Simulation summary

A neutral Mo-on-Nb antisite in NbMoSe4 (P-6m2) (24-atom cell) was studied in LDA, where its DOS near E_F (about ±0.4 eV) equals 0.367 states/eV per atom.

Rhodium-site platinum (4-fold site) in MgRh6As4 (P-6m2) (1/18 substitution) was studied in r²SCAN, where its DOS near E_F (about ±0.4 eV) equals 0.442 states/eV per atom.

Within r²SCAN, a (11-20) slab of CrNbC2 (P-6m2) (5.8 Å thick) (remark: doubtful: it includes the strain energy of another functional's geometry) is found to have an E_surf of 2.72 J/m^2.

Within GGA-PBEsol, a (11-20) slab of GeSi5 (P3m1) (hydrogen-terminated film, 3.9 Å thick) is found to have an E_surf with the bulk solid and H2 molecules as reference states of 0.189 J/m^2.

The neutral nickel vacancy in Ni3RuSi8 (Pm-3m) (24-site supercell) was studied in GGA-PBE, where its mean radial displacement of the defect's first coordination shell (positive outward) equals -0.006 angstrom and its maximum host-atom displacement equals 0.339 angstrom.

Within GGA-PBEsol, a 2D form of Zr3SeS5 is found to have a calculated band gap of 0.89 eV.

Within GGA-PBEsol, SnSi2S2O4 (P1) (remark: doubtful) is found to have an orientationally averaged effective hole mass (harmonic average) of 1.992 m0.

CuAu-ordered AlGaAs2 (P-4m2) was studied in PW91, where its atomic volume equals 23.7 A^3/atom.

Tantalum-site gallium in WTaS2Se2 (P-6m2) (1/4 substitution) was studied in PET-OMat-S (machine-learned potential) (remark: doubtful: it includes the strain energy of another functional's geometry), where its substitutional energy equals 3.55 eV.

Within PBE+D3(BJ), HfS2 (P63/mmc) is found to have an atomic volume of 21.4 A^3/atom.

When bulk SiO2 (phase not stated) is measured, the band gap is 9.0 eV (300 K). A (110) slab of orthorhombic tridymite (SiO2) (C2221) (13.2 Å thick) was studied in GGA-PBE, where its calculated band gap equals 1.55 eV.

Experiment gives LiI (Fm-3m) an electron affinity of 1.4 eV. A (110) slab of NaCl-type LiI (8.5 Å thick) was studied in PBEsol+D3(BJ), where its electron affinity (EA) equals 2.05 eV.

Within GGA-PBEsol, ordered Zr0.5Ti0.5Si2 (P21/m) (remark: doubtful: it includes the strain energy of another functional's geometry) is found to have a formation energy of -0.70 eV per atom.

A (010) slab of GaAl4AsSb4 (P1) (4.3 Å thick) was studied in HSE06@PBE, where its electron affinity (EA) equals 3.48 eV.

TiNbRu2 (P4/mmm) was studied in GGA-PBEsol, where its formation energy equals -0.47 eV per atom.

Within GGA-PBE, a 2D form of ordered InTe0.5Se0.5 is found to have a unit cell dimension a of 4.219 angstrom and a distance between the outermost atomic planes of 5.473 angstrom.